Calculated properties

At the evGW@r²SCAN level, the lead hydride PbH₄ (space group C2/c) (at 1 GPa) shows a theoretical band gap of 7.04 eV.